## NiPdIr2 in R-3m, (11-20) facet, 8.1-Å-thick slab
MACE-MPA-0 (machine-learned potential) results
surface energy: 2.30 J/m^2

## BiScSb2Se6 in Cm, nanosheet, 1 ML
rVV10 results
hole effective mass (harmonic mean over directions): 0.941 m0

## ReLiNaI6 in P312
BEEF-vdW results
remark: not the ground state
total magnetic moment per atom: 0.33 Bohr magnetons per atom

## AgLaCaTe3 in P2_1/m, (010) facet, 8.7-Å-thick slab
HSE12s results
theoretical bandgap: 1.69 eV

## AlScY2N4 in C2/m
DFT-r2SCAN results
theoretical Eg^dir: 1.661 eV

## Ni3Al2ZnGa in C2/m
BLYP results
theoretical bandgap: 0.00 eV

## In7P5Sb2 in Cm, Zn_In defect (site 6 of 7), 1 of 21 replaced
DFT-HSE06 results
theoretical energy of the lowest unoccupied state relative to the highest occupied state: 0.000 eV
net spin magnetization integrated over the cell: 0.999 μ_B
max. atomic spin moment ms: 0.131 μ_B

## Zn2Hg2MgSe5 in I-4m2, (100) facet, 6.2-Å-thick slab
MS-B86bl results
conduction band minimum below the vacuum level: 3.94 eV

## MnNi2Al3 in P4/mmm
PBEsol+DMFT results
maximum dynamically screened moment of a d shell in the paramagnetic state: 2.132 μ_B
largest equal-time local magnetic moment of any d shell: 2.680 μ_B

## Pd2Eu5 in C2/c, (001) facet, 11.4-Å-thick slab
DFT-PBEsol results
surface energy: 0.85 J/m^2

## ytterbium(II) bromide in Pnnm, (010) facet, 16.9-Å-thick slab
DFT-PBEsol results
remark: 4f levels left out
conduction band minimum below the vacuum level: 2.96 eV

## ScB4 in P4/mbm, (100) surface, 10.4 Å film
DFT-r2SCAN results
average nearest-neighbor distance: 1.814 Å
geometric slab thickness excluding atomic radii: 9.417 Å
minimum interatomic distance: 1.571 Å

## Zn4BeS3Te2 in R3m, (11-20) facet, 5.9-Å-thick slab
DFT-HSE06 results
conduction band minimum below the vacuum level: 3.46 eV

## YBiO2I2 in P4mm, neutral I-on-Bi antisite, 24-atom cell
DFT (LDA) results
theoretical widest DOS gap near the Fermi level EF: 1.917 eV
theoretical energy of the lowest unoccupied state relative to the highest occupied state: 0.441 eV

## CuPdV3 in I4mm, neutral Vac_Cu defect, supercell size: 25 atoms, reference: pure elements
PET-MAD-S 1.6 (machine-learned potential) results
E_form: 1.16 eV

## Ir6TaZr in P4/mmm, neutral V_Ta defect, supercell size: 32 atoms
DFT-HSE06 results
density of states within about 0.4 eV of the Fermi energy: 0.530 states/eV per atom

## NiK2O2 in I4/mmm, (110) facet, 11.1-Å-thick slab
DFT-r2SCAN results
conduction band minimum below the vacuum level: 2.53 eV

## FrTl2Cl3 in I4/mmm, (100) surface, 7.0 Å film
r2SCAN+SOC results
remark: doubtful: it includes the strain energy of another functional's geometry
surface energy: 0.20 J/m^2

## TiHf5Si6 in C2
DFT-PBEsol results
cell volume per atom: 16.3 Å³ per atom

## BaCuAs in I41md, (110) surface, 9.4 Å film
HISS results
ionization potential (IP): 3.79 eV

## Ni2RuW in I4/mmm
DFT-PBEsol results
remark: without LO-TO splitting
highest phonon wavenumber at q = 0 (without LO–TO splitting): 245 cm⁻¹

## La5GaSe4 in I4/m
MACE-MPA-0 (machine-learned potential) results
bulk modulus B: 63 GPa

## CoTe2 in C2/m, (100) surface, 9.6 Å film
DFT-HSE06 results
remark: doubtful: it includes the strain energy of another functional's geometry
surface energy: 0.60 J/m^2

## Ga4Ag8Sr in C2/m, neutral V_Ag defect (10-fold site), supercell size: 26 atoms, reference: pure elements
MACE-MPA-0 (machine-learned potential) results
E_form: 0.48 eV